r2SCAN meta-GGA gives Pd₇AgP₂ (I4/mmm, #139) a CIELAB lightness of 76, a CIELAB a* of 3, a yellowness (b*) of 2 and a chroma C* of 4.
r2SCAN meta-GGA predicts that AgCuZrS3 (Cmcm) has a ΔE(VB1–VB2) of 0.17 eV.
r2SCAN meta-GGA predicts that Ta5Mo4Mn (P4/mmm) has a single-crystal elastic constant C11 of 414 GPa, a single-crystal elastic constant C12 of 158 GPa, a single-crystal elastic constant C13 of 157 GPa, a single-crystal elastic constant C33 of 411 GPa, a single-crystal elastic constant C44 of 68.6 GPa and a single-crystal elastic constant C66 of 72.9 GPa.
r2SCAN+rVV10 gives Cs₃KNa₂I₆ (C2/m, #12) a volume of 45 A^3/atom.